First-principles data

C54-TiSi₂ by r2SCAN-L => density of states within about 0.4 eV of the Fermi level 0.359 states/eV per atom
Ta₂NbMoSe₈ (P-6m2) by rVV10 => density of states within about 0.4 eV of the Fermi level 0.569 states/eV per atom
Mo₄GaSe₈ (I-4m2), Te_Se center (3-fold site), 1 out of 16 by DFT (PBEsol) (remark: doubtful: the cells may differ in a second way, such as a distortion that only some of them made, so their differences needn't come from the stated change) => density of states within about 0.4 eV of the Fermi level 0.455 states/eV per atom, spin polarisation near the Fermi level -8.08 %, net spin moment of the cell 1.609 μB, largest spin moment on one atom 0.166 μB
ordered Ta₀.₆Nb₀.₄W (P2/m) by rev-vdW-DF2 => density of states within about 0.4 eV of the Fermi level 0.767 states/eV per atom
RuCuAl₆ (P2/m) by DFT (PBEsol) => density of states within about 0.4 eV of the Fermi level 0.423 states/eV per atom
WCo₄Al (P-3m1) by BLYP+SOC => density of states within about 0.4 eV of the Fermi level 1.339 states/eV per atom, largest spin moment on one atom 1.255 μB, largest orbital moment on one atom, in size 0.094 μB
TaNb₂MoCo₁₂ (I4mm), neutral Ta_Co center (site 1 of 4), 32-atom supercell by HSE06 hybrid DFT => density of states within about 0.4 eV of the Fermi level 0.451 states/eV per atom
FePd3 (P63/mmc), Co substituting for Fe, 1 in 6 by r2SCAN meta-GGA => density of states within about 0.4 eV of the Fermi level 0.738 states/eV per atom, spin polarisation near the Fermi level -46.17 %, net spin moment of the cell 24.21 μB, largest spin moment on one atom 3.565 μB
Zr₂Sn (P4/nmm) by r2SCAN meta-GGA => density of states within about 0.4 eV of the Fermi level 0.771 states/eV per atom
VCrPt₆ (P4/mmm) by HSE06 hybrid DFT => density of states within about 0.4 eV of the Fermi level 0.561 states/eV per atom, spin polarisation near the Fermi level 32.53 %, largest spin moment on one atom 3.482 μB
Ti₃Ni₄ (R-3) by DFT-LDA => density of states within about 0.4 eV of the Fermi level 0.917 states/eV per atom
Zr₂RuGe₂ (P4/mbm) by v2-sregTM => density of states within about 0.4 eV of the Fermi level 0.434 states/eV per atom
HfAlC₂ (P4/mmm), Zn_Al center, 1 out of 8 by HSE06 hybrid DFT => density of states within about 0.4 eV of the Fermi level 0.427 states/eV per atom
RuPtAl₂ (P4/mmm) by MS-B86bl => density of states within about 0.4 eV of the Fermi level 0.168 states/eV per atom
TiNi₂Al₅ (I4/mmm) by HSE06 hybrid DFT => density of states within about 0.4 eV of the Fermi level 0.239 states/eV per atom
PdPt₃Se₈ (R-3) by DFT-LDA => density of states within about 0.4 eV of the Fermi level 0.587 states/eV per atom